First-principles data

hexagonal intermetallic LuZnSn (No. 194) by PBEsol+U => near-Fermi-level density of states (DOS, window half-width ≈ 0.2 eV) 0.416 states/eV per atom
cubic intermetallic CoCu₃ (No. 221) by DFT (PBEsol) => near-Fermi-level density of states (DOS, window half-width ≈ 0.2 eV) 1.206 states/eV per atom, mean Fermi velocity ⟨v_F⟩ 1.967 10⁵ m/s, spin polarization near the Fermi level -67.81 %, G_H 60.32 GPa, E_Hill 162.7 GPa, C11 215.4 GPa